Simulation summary

amorphous In-Ga-Zn-O (In:Ga:Zn = 2:1:2), Ga atom (bonded to 4 O at 1.79 to 1.91 Å), defect-free quenched configuration #3 | LAK on r2SCAN geometries (remark: such values missed their lab check; a learned potential made the glass) | C_Q(⁷¹Ga) -25.3 MHz
Co(CH$_2$CHCH$_2$)* → Co* + CH$_2$CHCH$_2$* on the Co/Si-terminated CoSi(100) surface | rev-vdW-DF2 (remark: DFT didn't follow the whole path) | TS Co···C distance (bond cleavage) 3.56 Å | magnitude of the imaginary vibrational wavenumber at the saddle point, slab kept rigid 63 cm-1 | total net Bader charge of the adsorbed species in the TS geometry -0.61 e | ZPE(TS) − ZPE(reactant state) 0.01 eV
vacuum-separated Hf$_{0.5}$Zr$_{0.5}$O$_2$ (001) slab containing 6 cation planes and constructed from the tetragonal structure (space group P42/nmc), layered order with alternate Hf and Zr planes, 3.6 × 3.6 × 5.2 Å reference cell for indices, -3% biaxial lattice strain, no surface passivation | r2SCAN on r2SCAN+rVV10 geometries (remark: not checked against measurements) | surface formation energy (mean of both faces, relative to the equally strained crystal) 1.33 J/m2 | energy relative to the unstrained bulk monoclinic (P21/c) phase 580.6 meV per cation | energy of the equally strained parent crystal relative to the unstrained bulk monoclinic (P21/c) phase 247.9 meV per cation | absolute difference in E$_{vac}$ between the top and bottom surfaces 0.00 eV
an extra Ti atom in amorphous Ru37Ta37N26, relaxed from the largest voids, mean over sites | PBEsol on r2SCAN geometries (remark: the same calculation in r2SCAN missed its lab check; a learned potential made the glass; single hops understate the barrier to diffusion) | activation energy of the lowest-barrier elementary jump 1.71 eV | saddle-point energy of the lowest-barrier hop relative to bulk Ti 0.62 eV
gas-phase dissociative electron attachment e⁻ + CuMe2 → CuMe + CH3⁻ | CCSD(T)//ωB97X-D3(BJ) (remark: not checked against measurements) | minimum energy thermochemically required for the reaction at 0 K 1.05 eV
bare Ru(0001), surface Ru atom (bonded to H and 9 Ru, and to C of the adsorbate; level with the adsorbate-free surface's top heavy atom; one of 4 alike) beside intact adsorbed RuCp2, coverage 0.99 per nm² | r2SCAN on r2SCAN+rVV10 geometries (remark: partly dissociated, with a bond stretched by over 18%; at best metastable, as a reacted form is lower) | net Bader charge of the ruthenium atom in the ground state 0.05 e | Bader charge of Ru with the core hole (hole charge included) -0.24 e | peak-to-peak variation of the initial-state ruthenium 3d5/2 shift among like atoms 0.06 eV
amorphous form of InGaZnO$_4$, In atom (with a share of the trapped electrons; neighbours O at 2.21, 2.22, 2.22 and 2.25 Å; H at 1.97 Å; nearest metal In at 2.87 Å; 1.97 Å from the defect) at an O vacancy holding one H (charge -1; as H on metal; the missing O was bonded to 2 In and 1 Zn; nearest metals In at 2.0 Å, In at 2.1 Å, Zn at 2.4 Å, Ga at 2.8 Å and Ga at 2.9 Å) | HSE06 ΔSCF on r2SCAN geometries (remark: not checked against measurements; a learned potential made the glass; metals trap two of the electrons, and in HSE06 such forms are almost never as stable as charge +1; without the cell's charged background, about 0.2 eV higher per unit of positive charge) | In 3d core-level binding energy shift relative to the In average in the defect-free film -0.29 eV
gaseous BMe2F⁺, doublet, cation of: fluorodimethylborane | ωB97X-D3(BJ) | zero-point vibrational energy 2.088 eV
amorphous indium gallium oxide (1:2 In:Ga) with one O replaced by N, O site whose first shell was Ga (1.90, 1.90, 1.97 Å) and In (2.54 Å), electron chemical potential at the CBM, atomic chemical potentials set by ½N$_2$ and ½O$_2$ | HISS (remark: a learned potential made the glass; not checked against measurements, and a related check on crystals missed; one site in one model) | formation energy in charge state +1 6.43 eV | formation energy in charge state -1 2.61 eV
free-standing (100) slab of antipolar orthorhombic (Pbca) HfO$_2$ with 6 cation layers, reference cell for hkl: 10.0 × 5.2 × 5.0 Å, adsorbate loading per face: 1 H$_2$O per 26 Å² | one-shot HSE06 on r2SCAN+rVV10 orbitals and geometries (remark: the same calculation in r2SCAN+rVV10 missed its lab check) | surface formation energy (mean of both faces, relative to the crystal and free H2O at 0 K) 0.85 J/m2 | adsorption energy per H$_2$O relative to the bare film (negative if favorable) -1.824 eV
oxygen vacancy (V_O) close to the interface between amorphous HfO$_2$ and amorphous In$_2$O$_3$, 1.6 Å deep in the a-In$_2$O$_3$ layer measured from interface 2, bonded to 4 In | HSE06 (remark: one site in one model; one charge is only metastable; a nearby site is lower; a lower state of another sort isn't counted; not converged with the cell's size; a lower structure may be missing; this method missed its lab check; includes rebonding) | ΔQ (+2/0) 19.3 amu^½ Å
alpha-Al$_2$O$_3$, As atom occupying an Al lattice site, charge -1, spin 1/2, about C3 symmetry, nucleus: As with 3 O at 1.98 Å, part of the defect and with the most spin | HSE06 (remark: the isotropic part lacks core polarization; in a test radical the isotropic part was over 25% off the all-electron value) | ⁷⁵As isotropic hyperfine coupling constant a$_{iso}$ -339 MHz | axial hyperfine interaction parameter b for ⁷⁵As (where A∥ = a + 2b) 333 MHz
Cd at the Σ5 symmetric tilt grain boundary on the (210) plane with [001] tilt axis in fcc Al, substitutional at the most compressed Al site, one solute per 0.89 nm² | r²SCAN (remark: this method missed its lab check) | segregation energy relative to a substitutional site in bulk Al (negative = favorable segregation) 0.02 eV
orthorhombic Sb$_2$Se$_3$ [Pnma], Y atom occupying a Sb lattice site, Wyckoff 4c, CN = 6 (Se), d$_{avg}$ = 2.95 Å | HSE06 (remark: the carriers may be the host's own) | transition level (2+/0) above E$_v$ 0.32 eV | transition level (2+/0) below E$_c$ 1.14 eV
amorphous In-Ga-Zn-O (In:Ga:Zn = 1:1:2), Ga atom (bonded to 5 O; to 4 O without the defect; 2.51 Å from the defect) at interstitial H (charge -1; as a hydroxyl; nearest metals Ga at 2.5 Å, In at 2.7 Å, Ga at 2.8 Å, In at 3.0 Å and Zn at 3.1 Å) | r²SCAN (remark: such values missed their lab check; a learned potential made the glass; the structure isn't a minimum in HSE06; metals trap two of the electrons, and in HSE06 such forms are almost never as stable as charge +1; includes a lasting rearrangement of the glass) | C_Q(⁷¹Ga) -25.6 MHz | electric-field-gradient (EFG) asymmetry η 0.15
the reaction Zn(iPr-amd)* → Zn* + iPr-amd* on Co(0001), iPr-amd: N,N'-diisopropylacetamidinate | optB88-vdW//rev-vdW-DF2 (remark: this method puts whole depositions too far uphill) | surface reaction energy ΔE, each adsorbate in its own cell -0.21 eV
zinc-blende GaAs [F-43m], interstitial Mo | DD-RSH-CAM (remark: a lower state may be missing; this method missed its lab check on levels) | ZPL energy for hole capture by the 0 charge state 0.86 eV | reorganization energy for hole capture by the q = 0 defect 0.18 eV | average vibrational quantum for hole capture by a center of charge 0 25 meV | lower-bound Huang-Rhys factor for capture of a hole by the defect with charge 0 7.0 | classical barrier for nonradiative hole capture in charge state 0 0.66 eV | luminescence peak if a centre of charge 0 captures a hole radiatively 0.68 eV
amorphous In-Ga-Zn oxide (In:Ga:Zn = 2:1:1), O atom (bonded to 1 In and 3 Zn; 2.93 Å from the defect) at an O vacancy (charge 0; the missing O was bonded to 1 In, 1 Ga and 1 Zn; nearest metals Zn at 1.5 Å, Ga at 1.7 Å, In at 2.1 Å, Ga at 2.9 Å and Zn at 3.5 Å) | r²SCAN (remark: such values missed their lab check; a learned potential made the glass) | ¹⁷O QCC (C_Q) -2.13 MHz | electric-field-gradient (EFG) asymmetry η 0.52
NiAl [Pm-3m], under a constant hydrostatic tension of 2 GPa, in tension along [111], other stresses relaxed, stress and strain counted from the hydrostatic state | PBEsol (remark: past the first instability in r2SCAN) | Cauchy stress at 12.5% tensile strain 20.0 GPa | Cauchy stress at 15% tensile strain 20.9 GPa | Cauchy stress at 17.5% tensile strain 21.5 GPa | Cauchy stress at 20% tensile strain 21.9 GPa | Cauchy stress at 22.5% tensile strain 22.1 GPa | Cauchy stress at 25% tensile strain 22.1 GPa
H-covered Si(100)-p(2×1) with all dimers doubly occupied (one H per dimer Si), In atom (in Cl3In; bonded to 3 Cl, and to Si of the surface) of reacted InCl3 (inserted into a surface Si-Si bond), θ = 0.85 nm⁻² | HSE06 ΔSCF on r2SCAN+rVV10 geometries (remark: not checked against measurements; other products may be lower) | E$_B$(In 3d5/2) − E$_B$(In 3d5/2 of In bonded to 3 Cl in gas-phase InCl$_3$) -3.69 eV
the gas-phase dissociative ionization e⁻ + SiH2(NH2)2 → SiH(NH2)2⁺ + H + 2 e⁻ | B2GP-PLYP-D3(BJ)//ωB97X-D3(BJ) (remark: not checked against measurements) | minimum energy thermochemically required for the reaction at 0 K 9.68 eV
one W atom on free-standing monolayer 1T-TiS2 with two S vacancies, one in each face and as close as they can be | HSE06+rVV10 on r2SCAN+rVV10 geometries (remark: not checked against measurements; the empty opening is metastable; assumes that the spin changes freely; a lower state that displaces an atom of the sheet isn't counted) | activation energy for penetration of the sheet from its lowest-energy site 1.58 eV
anatase-phase TiO$_2$ in which 1 Y and 1 Sb replace Ti atoms in a cell of 8 formula units, most favorable arrangement found, no external stress | r2SCAN+rVV10 (remark: this method missed its lab check; these methods wrongly put other TiO2 phases below rutile) | total energy referenced to the rutile polymorph 34.5 meV per formula unit
AlN, C atom occupying a N lattice site, spin magnetic moments of 0 and 1 μB in charge states +5 and +4, respectively, metastable in charge state +4 | r²SCAN (remark: it has rearranged away from the named sites; an unsure charge correction; one charge would lose its carrier to a band; such barriers missed their lab check, and real ones can be far lower) | classical thermal barrier for hole capture from the 1D configuration-coordinate model, starting charge state +4 0.37 eV | ΔE$_b$ for h⁺ capture (Marcus), initial charge state +4 0.35 eV